1. C_O + F near the interface of amorphous SiO2 on amorphous InGaZnO4, at a depth of 1.7 Å in amorphous InGaZnO4 from interface 1: HISS (remark: one site in one model; one charge is only metastable; the passivant doesn't stay bonded at the defect; includes a wider rearrangement of the stack; an unsure charge correction; the same calculation in HSE06 missed its lab check) transition level above valence band of amorphous InGaZnO4 (+5/+4) 4.98 eV, transition level above valence band of amorphous InGaZnO4 (+3/+2) 5.20 eV
2. V_O+NH near the interface of amorphous Al2O3 on amorphous InGaZnO4, at a depth of 0.4 Å in amorphous Al2O3 from interface 2: TASK (remark: one site in one model; the glass itself may hold the carrier; the passivant doesn't stay bonded at the defect; includes a wider rearrangement of the stack; an unsure charge correction; the same calculation in HSE06 missed its lab check) transition level above valence band of amorphous InGaZnO4 (+6/+5) 0.31 eV, transition level above valence band of amorphous InGaZnO4 (+5/0) 0.87 eV